Simulation summary

According to r2SCAN, Sc$_2$AgAl$_3$ intermetallic (P$\bar{6}$m2, hexagonal) has a PDOS(E$_F$) of scandium 3d orbitals per eV per atom of Sc of 1.05, a PDOS(E$_F$) of silver 4d orbitals per eV per atom of Ag of 0.092 and a PDOS(E$_F$) of aluminum 3p orbitals per eV per atom of Al of 0.30.